Measurements on ZnFe2O4 (Fd-3m) find a formation enthalpy of -1.745 eV/atom (298 K). zinc ferrite (I4₁/amd, tetragonal) was studied in WC (remark: doubtful: it includes the strain energy of another functional's geometry), where its formation energy equals -1.3 eV/atom.
Within rev-vdW-DF2, NbW₃SSe₇ (Cm, monoclinic) is found to have a formation energy of -0.7 eV/atom.
Within DFT (r2SCAN), NiSeS (P2₁3, cubic) is found to have a formation energy of -0.3 eV/atom.
Sc₄AsSb₂Bi (P2/m, monoclinic) was studied in DFT (r2SCAN), where its formation energy equals -1.1 eV/atom.
Within SOGGA11, PdNi₃Au₃In₃ (P3m1, trigonal) is found to have a formation energy of -0.2 eV/atom.
Mg₂AlBiO₆ (R3, rhombohedral) was studied in SCAN+rVV10, where its formation energy equals -2.4 eV/atom.
In₂GaAs₃ (I4/mmm, tetragonal) was studied in r²SCAN+rVV10, where its formation energy equals -0.1 eV/atom.
AgCu₅P (P4/mmm, tetragonal) was studied in vdW-DF2, where its formation energy equals 0.1 eV/atom.
Zr4WMn5 (P4/mmm) was studied in DFT (PBEsol), where its formation energy equals 0.0 eV/atom.
Within DFT (PBEsol), Ba₄PtSeI₂ (P2/m, monoclinic) is found to have a formation energy of -1.5 eV/atom.
Within PBEsol+D3(BJ), Li₂CaMgI₆ (R3, rhombohedral) is found to have a formation energy of -1.6 eV/atom.
Cs₃RhO₄ (I4/mmm, tetragonal) was studied in MACE-MPA-0 (machine-learned potential), where its formation energy equals -1.2 eV/atom.
Y₃AgO (P4/mbm, tetragonal) was studied in LAK (remark: doubtful: it includes the strain energy of another functional's geometry), where its formation energy equals -1.3 eV/atom.
Ta₃Ti₃Ir₂ (R32, rhombohedral) was studied in DFT (r2SCAN), where its formation energy equals -0.6 eV/atom.
Within rev-vdW-DF2, TiNiPtAl (F4̄3m, cubic) (remark: doubtful: it includes the strain energy of another functional's geometry) is found to have a formation energy of -0.8 eV/atom.
Mn₅Ge₃ (I4/mcm, tetragonal) was studied in DFT (r2SCAN) (remark: doubtful: the reference from which the result counts may be unsound), where its formation energy equals -0.2 eV/atom.
Within DFT-LDA, WCo3 (P4/mmm) (remark: doubtful: it includes the strain energy of another functional's geometry) is found to have a formation energy of 0.1 eV/atom.
Ni₂Cu₇Sn₃ (P3m1, trigonal) was studied in DFT (r2SCAN) (remark: doubtful: it includes the strain energy of another functional's geometry), where its formation energy equals 0.0 eV/atom.
PdNi₂AuIn₂ (Cmmm, orthorhombic) was studied in MS0 (remark: doubtful: it includes the strain energy of another functional's geometry), where its formation energy equals -0.1 eV/atom.
NbWS₂Se₂ (Pm, monoclinic) was studied in rev-vdW-DF2, where its formation energy equals -0.9 eV/atom.
ordered Al₀.₅Ga₀.₅S (Cm, monoclinic) was studied in DFT-LDA (remark: doubtful: it includes the strain energy of another functional's geometry), where its formation energy equals -0.8 eV/atom.
Ni2Cu5 (R-3m) was studied in PET-OMat-S (machine-learned potential), where its formation energy equals 0.0 eV/atom.
Within r²SCAN-L, W₃TaS₆Te₂ (Imm2, orthorhombic) (remark: doubtful: it includes the strain energy of another functional's geometry) is found to have a formation energy of -0.8 eV/atom.
Within r²SCAN+rVV10, ordered HfS₀.₅Se₁.₅ (Fmm2, orthorhombic) (remark: doubtful: it includes the strain energy of another functional's geometry) is found to have a formation energy of -1.1 eV/atom.